Computed values

We ran r2SCAN0 on Tl2CeP2S7 [P21/c] and found that its spin moment of cerium is 0.99 Bohr magnetons.
When Ce2O3 (cerium sesquioxide) [P-3m1] is calculated with AM05, the spin moment of cerium is 0.79 Bohr magnetons.
We ran r2SCAN+rVV10 on CeWO4Cl [Pc] and found that its spin moment of cerium is 0.94 Bohr magnetons.